| formula | space group | case | observed | functional | remark | average electron effective mass [m_e] |
|---|---|---|---|---|---|---|
| ordered Sn1.5GeSi0.5N4 | Pm, No. 6 | - | - | DFT (PBEsol) | - | 0.19 |
| RbAu3Se2 | P-3m1 | +3.6% biaxial strain in the (0001) plane, other dimensions held | - | GLLB-SC | - | 0.40 |
| ordered Hf0.5Zr0.5PCl | - | sheet | - | DFT (PBE) | doubtful | 2.60 |
| ordered Mg0.5Zn0.5SnO3 | R3, No. 146 | using the MgZnGe2O6 cell parameters | - | DFT (PBEsol) | - | 0.30 |
| Ge3Si3N8 | P-6 | +1.5% biaxial strain in the (0001) plane, other dimensions held | - | MS2 | - | 0.32 |
| ordered Sn0.5Ge0.25Si0.25O2 | P2/m, No. 10 | - | - | PBE+D3(BJ) | - | 0.23 |
| Pb2SnHfO6 | P4/mmm | on the lattice of Pb2SnTiO6 | - | DFT (PBE) | - | 0.28 |
| MgSeSnTe | Ima2, No. 46 | - | - | DFT (r2SCAN) | - | 0.27 |
| ordered Ga0.2Al0.8P0.8As0.2 | R3m, No. 160 | - | - | DFT (PBEsol) | - | 0.33 |
| ordered Ge0.5Si0.5SSe | P1, No. 1 | P1 chemical order, 58% hetero-pairs | - | DFT-LDA | - | 0.51 |
| ordered W0.5Mo0.5S2 | R3m, No. 160 | - | - | vdW-DF-C09 | - | 0.59 |
| TiO2 | P3221 | -0.8% uniaxial strain along [1-100] | unstrained TiO2 (anatase, I41/amd): electron mass = 1 m_e (smallest effective mass, slightly oxygen-deficient) | DFT (PBEsol) | - | 1.15 |
| CdO3SnZn | Pmm2, No. 25 | - | - | DFT (PBE) | - | 0.40 |
| ordered LiTa0.5Nb0.5O3 | Fm-3m, No. 225 | - | - | DFT (PBE) | doubtful | 0.41 |
| AgAlAs2P2 | C2, No. 5 | - | - | DFT (PBE) | - | 0.25 |
| O5SnW | Pm, No. 6 | -2.4% [001] uniaxial strain | - | DFT (PBE) | doubtful | 0.60 |
| C2SiZr | R3m, No. 160 | using the TiSiC2 cell parameters | - | DFT (PBEsol) | - | 0.43 |
| Pb2ZrTiO6 | Pmm2 | - | - | BLYP | doubtful: it relaxed to a cell whose proportions differ from the given one's by over 8% | 1.33 |
| ordered Sn0.5Ge0.5Se | Pmc2_1, No. 26 | - | - | rev-vdW-DF2 | doubtful: the k-points may have missed a band edge, or a crossing of bands | 0.24 |
| Mo4Se7Te | Pm | +4.5% biaxial strain in the (001) plane, other dimensions held | - | r2SCAN+rVV10 | - | 0.65 |
| tetragonal sodium metaniobate | P4/mbm, No. 127 | (110)-plane biaxial strain: +1% | - | DFT (PBEsol) | doubtful | 0.39 |
| chalcopyrite ZnSiAs2 | I-42d | -2% biaxial strain in the (100) plane | - | mBJ | - | 0.38 |
| GeSe | - | sheet | - | revPBE | doubtful | 0.20 |
| Hf2SnGeO8 | Cmmm | - | - | DFT (PBEsol) | - | 0.34 |